Simulation summary

According to HSE06@PBE, Cd4HgZnS6 (No. 8) (P = 1 GPa) has a theoretical VBM–CBM gap of 1.72 eV.
At the GW (G0W0@PBE) level, MoSeTe (No. 187) (-1% biaxial strain parallel to (0001)) (remark: doubtful) shows a theoretical VBM–CBM gap of 1.06 eV.